Computed values

Within r2SCAN+rVV10, Ga₄GeO₈(001) (C2/m) on top of Ba₂SnO₄(001) (I4/mmm) is found to have a work of separation per unit area of 1.07 J/m², a minimum distance across the interface d_min of 1.80 angstrom and a potential step due to the interface dipole of 2.42 eV.
Within r2SCAN+rVV10, a vertical ZrNI/HfS₂ heterostructure of monolayers is found to have a binding energy between the layers of 14.50 meV/Å², an interfacial distance of 3.561 angstrom and an interface dipole barrier of -0.09 eV.
Within r2SCAN+rVV10, Cr₃C(010) (Pnma) on top of InSe(0001) (P6₃/mmc) (remark: this method failed a lab check: work of separation) is found to have a work of separation per unit area of 2.18 J/m².
P42/mnm MoO2(001) on I-42m Zr3GeO8(001) was studied in r2SCAN+rVV10, where its minimum distance across the interface d_min equals 2.03 angstrom and its potential step due to the interface dipole equals -0.97 eV.
Within r2SCAN+rVV10 with HSE06 band edges, CaF₂(111) (Fm-3m) covered by Th(111) (Fm-3m) (remark: this method failed a lab check: a barrier's change between two metals on one substrate) is found to have a Schottky barrier Φ_n of 2.48 eV and a Schottky barrier Φ_p of 7.01 eV.
Within HSE06 + spin-orbit coupling, the AlₓGa₁₋ₓN (x = 0.75)/AlN heterojunction, pseudomorphic on AlN(0001) (remark: this method failed a lab check: barrier for holes) is found to have a ΔE_v (Al₀.₇₅Ga₀.₂₅N relative to AlN) of 0.135 eV.
amorphous SiO2/largely crystalline HfO2 with an oxide layer of 50% Gd and 50% Tm was studied in DFT (r2SCAN) (remark: a learned potential made the glass), where its shift in threshold voltage equals -0.281 V, its thickness increment Δt equals 2.604 angstrom and its excess energy per cation over the crystalline oxide equals -0.010 eV.
LaNi₂(111) (Fd-3m) on top of TiS₂(0001) (P-3m1) was studied in r2SCAN+rVV10, where its minimum distance across the interface d_min equals 2.71 angstrom and its potential step due to the interface dipole equals -3.17 eV.